Compound, Symmetry, Case, Theory, Volume [Å³/atom]
orthorhombic Ge2Si, #44, uniaxial [001] strain of -1.5%, optB88-vdW, 23
tetragonal CdMgTe2, #115, +1.2% (001) biaxial strain, PBEsol+D3, 33
monoclinic In4GaAs5, #8, -, PET-MAD-S 1.6 (machine-learned potential), 27
B5Al3P5As3, P3m1, -, PET-OMAD-S (machine-learned potential), 15
TaRuSi, Cmcm, -, MACE-MPA-0 (machine-learned potential), 15
monoclinic GaSn2CuO4, #12, uniaxial [001] strain of +3%, HSE12s, 14
SrZn2AlSi, Imm2, -, r2SCAN, 20
triclinic B6N2P2SbAs, #1, -, PET-MAD-S 1.6 (machine-learned potential), 12
tetragonal Al2GaAs3, #119, pressurized to 3 GPa, GFN1-xTB (tight binding), 22
tetragonal HfSi3C4, #115, -, LDA, 11
tetragonal Ti2N2O, #139, -, PBEsol, 14
ScPdCuGe2, I-4m2, -, r2SCAN, 16
rhombohedral ZnCd3MgTe5, #160, -, r2SCAN, 34
monoclinic Al2P2SeS5, #8, -, HSE06+D3(BJ), 22
orthorhombic TiHfS4, #31, -, PBEsol, 21
rhombohedral Hf3TeSe8, #166, -, r2SCAN+rVV10, 27